Computed values

| Compound | Symmetry | System | Method | Remark | Result |
|---|---|---|---|---|---|
| BiInNi2 | P-6m2 | neutral bismuth vacancy (VBi) (site 1 of 2), 36-atom cell, chemical potentials of the pure elements | HSE06 | doubtful: it includes the strain energy of another functional's geometry | energy of formation 2.38 eV |
| Sn2PtSc6 | P31m | tin-site antimony (SbSn), 1 in every 12 substituted | PET-OMat-S (machine-learned potential) | - | substitutional energy -0.46 eV |
| Ag8InTe6 | P1 | closely spaced dopants | PBEsol | - | minimum In–In separation 3.735 Å |
| CaPt4Au8 | C2/m | neutral Au-on-Pt antisite, 26-atom cell, from the pure elements | PBEsol | - | energy of formation 0.09 eV |
| Li2BeSn | F-43m | - | HSE06 | - | computed band gap 0.31 eV |
| orthorhombic perovskite HfSrO3 | Pnma | strontium-site potassium (KSr), 1 in every 8 substituted | r2SCAN | - | net μ_spin per cell 1 μB; largest single-site spin moment (m_max) 0.077 μB |
| VNa2KO4 | I-42m | - | HSE06 | - | computed largest eigenvalue gap in the neighborhood of the Fermi level 5.665 eV; computed HOMO-LUMO energy gap ΔEHL 5.665 eV |
| Pt8Sb | I4/mmm | neutral platinum vacancy (VPt) (next to 10 Pt and 2 Sb), 27 atoms per supercell | r2SCAN | - | density of electronic states g(E) within roughly 0.4 eV on either side of the Fermi level 0.852 states/eV per atom |